Calculated properties

| Formula | Symmetry | Case | Functional | Remark | Result |
|---|---|---|---|---|---|
| Zn3GeO4 | Cm | - | rev-vdW-DF2 | doubtful: it relaxed to a cell whose proportions differ from the given one's by over 8% | electron effective mass 0.17 m0 |
| TiNbO4 | Cmmm | -2% biaxial strain in the (100) plane | PBEsol | - | D(E) averaged from about 0.2 eV below to about 0.2 eV above EF 0.514 states/eV per atom; ΔE vs. the undeformed cell 17.17 meV per atom; average in-plane stress (tensile positive) -13.02 GPa |
| Fe5Co3 | Im-3m | +3% biaxial strain in the (111) plane | PBEsol | - | lattice parameter along the a axis 5.688 angstrom; crystal density 8.241 g/cm3; average nearest-neighbor distance 2.388 angstrom; distance from iron to the closest atom in its first coordination shell 2.388 angstrom; distance from Fe to its farthest first-shell neighbor 2.487 angstrom; perpendicular strain ε⊥ along the (111) normal -1.579 % |
| Li2PdIn | F-43m | -1% uniaxial strain along [111] | PET-OMat-S (machine-learned potential) | - | cell volume per atom 16.4 Å³ per atom |
| lithium aluminate | P63/mmc | - | HSE06@PBE | - | calculated bandgap energy 5.44 eV |
| Ge6O | P-31m | at 5 GPa | PET-OMat-S (machine-learned potential) | - | cell volume per atom 16.7 Å³ per atom |
| Ga5NAs4 | R3m | - | PET-OMat-S (machine-learned potential) | - | frequency of the lowest Γ-point optical mode (negative values denote imaginary frequencies) 42.40 cm-1 |
| Ti2MoFe | P2/m | - | r²SCAN | doubtful | calculated bandgap energy 0.00 eV |